DFT results

At the DFT-r2SCAN level, cubic Sn₄TeSe₃ (Pm3̄m, cubic) (remark: doubtful: the cell and its end members may not have kept one structure) shows an energy of mixing from SnTe and SnSe in the Fm-3m structure of 25.76 meV/atom.

According to SevenNet-l3i5 (machine-learned potential), tetragonal Sn₂TeSe (P4/mmm, tetragonal) (remark: doubtful: the cell and its end members may not have kept one structure) has an energy of mixing from SnTe and SnSe in the Fm-3m structure of 27.99 meV/atom.